First-principles data

a single Co adatom on one layer of pseudomorphic Zn on Cu(111) was studied in DFT-PBEsol (remark: not checked against measurements; the added element's arrangement is assumed), where its surface migration energy by the hopping mechanism, easiest direction equals 0.062 eV.